Calculated properties

[HSE06+D3(BJ)] SeS7 [P1] (remark: doubtful): harmonic average of the effective mass of holes over crystal directions = 1.151 m_0
[r2SCAN+rVV10] SrPb2Br6 [C2/m]: harmonic average of the effective mass of holes over crystal directions = 1.840 m_0
[r2SCAN-L] ordered SrSnSe1.5S0.5 [Cm]: harmonic average of the effective mass of holes over crystal directions = 0.143 m_0
[DFT-PBEsol] MgBe7C4 [P-43m]: harmonic average of the effective mass of holes over crystal directions = 0.349 m_0, Hill shear modulus = 146.3 GPa, polycrystalline Young's modulus (Hill) = 346.4 GPa, largest normal-mode wavenumber at the simulation cell's Brillouin-zone center = 883.7 cm^-1, excess enthalpy over a mechanical mixture of Fm-3m Mg2C and Fm-3m Be2C = 174.9 meV/atom, ν_H = 0.184
[DFT-PBEsol] ordered In0.2Ga0.8P [R3m]: harmonic average of the effective mass of holes over crystal directions = 0.251 m_0
[DFT-r2SCAN] GaBP2 [P3m1]: harmonic average of the effective mass of holes over crystal directions = 0.331 m_0
[DFT-PBEsol] zinc metasilicate [R3c]: harmonic average of the effective mass of holes over crystal directions = 1.989 m_0
[DFT (LDA)] Ba2Sr2PbGeS8 [Pm]: harmonic average of the effective mass of holes over crystal directions = 0.497 m_0
[mBJ] MgAg2GeSe4 [C2]: harmonic average of the effective mass of holes over crystal directions = 0.700 m_0, optical transition energy (median) = 5.657 eV
[DFT-HSE06] CsMgP [P4/nmm]: harmonic average of the effective mass of holes over crystal directions = 0.824 m_0
[AK13] RbSrSb [P4/nmm]: harmonic average of the effective mass of holes over crystal directions = 1.804 m_0
[DFT (LDA)] BeZnTeS [Cm]: harmonic average of the effective mass of holes over crystal directions = 0.303 m_0
[optPBE-vdW] SrZnO2 [Pna21] (remark: doubtful): harmonic average of the effective mass of holes over crystal directions = 4.940 m_0
[r2SCAN+D3(BJ)-ATM] YPSe4 [P-1] (remark: doubtful): harmonic average of the effective mass of holes over crystal directions = 1.154 m_0
[r2SCAN+D3(BJ)] SbAsTe3 [Pnma]: harmonic average of the effective mass of holes over crystal directions = 0.265 m_0
[DFT-PBEsol] SrYAuSe2S [Pm]: harmonic average of the effective mass of holes over crystal directions = 0.497 m_0